HISS gives InSn in P4/mmm, no. 123 (remark: without LO-TO splitting) a highest Γ-point phonon frequency of 78 cm-1.
SevenNet-l3i5 (machine-learned potential) gives SnGe5 in P3m1, no. 156 (P = 6 GPa) (remark: without LO-TO splitting) a highest Γ-point phonon frequency of 269 cm-1.
DFT (r2SCAN) predicts that Cu2In in Cmcm, no. 63 (P = 4 GPa) (remark: without LO-TO splitting) has a highest Γ-point phonon frequency of 225 cm-1.
PET-MAD-S 1.6 (machine-learned potential) predicts that InAlBi2 in R3m (remark: without LO-TO splitting) has a highest Γ-point phonon frequency of 296 cm-1.